DFT results

Crystal & Symmetry & Case & experimental value & Functional & Result \\
\hline
trigonal GaIn$_{3}$SSe$_{3}$ & P3m1 & - & - & B3LYP & calculated largest E$_{g}$ near the Fermi energy 1.598 eV; calculated HOMO-LUMO gap 1.598 eV \\
monoclinic CdMg$_{3}$O$_{5}$Zn & P2/m & - & - & HSE06 & calculated E$_{gap}$ 3.62 eV \\
3R-CNb$_{2}$S$_{2}$ & - & two-dimensional crystal, 1 layer & bulk CNb2S2 (MXene): band gap = 0 eV (a metal, no gap) & rev-vdW-DF2 & calculated E$_{gap}$ 0.00 eV \\
(010)-oriented orthorhombic CoRh surface & Amm2 & 3.7 Å film & - & PBEsol & spin polarization near the Fermi level -29.41 %; largest atomic spin magnetic moment 1.940 μ_B \\